Computed values

monoclinic HfO$_{2}$ (P2$_{1}$/c), Nb incorporated on the Hf sublattice paired with interstitial O, charge -2, spin 1/2, about C1 symmetry, nucleus: O with 3 Hf at 2.14 to 2.21 Å and 1 Nb at 2.32 Å, 2.32 Å from the atom with the most spin by r2SCAN on HSE06 geometries -> quadrupole coupling eQVzz/h of ¹⁷O -0.71 MHz, net spin on the atom (in its Voronoi cell) 0.024 electrons
corundum (Al$_{2}$O$_{3}$), Cl incorporated on the O sublattice paired with Zr incorporated on the Al sublattice, charge 0, spin 1, about C1 symmetry, nucleus: O with 3 Al at 1.78 to 1.92 Å and 1 Zr at 2.11 Å, 2.11 Å from the atom with the most spin by DD-PBE0 on HSE06 geometries (remark: the ground state is unsure; the sign means little, as η is near 1) -> quadrupole coupling eQVzz/h of ¹⁷O 2.26 MHz